DFT results

| Crystal | Case | Functional | Remark | TS Bader partial charge on the reacting Li atom [e] | TS Bader partial charge on the reacting F atom [e] | TS Bader partial charge on the reacting H atom [e] | TS Bader partial charge on the reacting Br atom [e] |
|---|---|---|---|---|---|---|---|
| LiF(100) slab | ligand transfer F* + HBr → Br* + HF, which hands Br to a top Li atom (originally bonded to 5 F), simulation cell with a 1.18 nm² cross-section parallel to the surface | r²SCAN+rVV10 | the saddle may be that of another motion | 0.91 | -0.80 | 0.66 | -0.77 |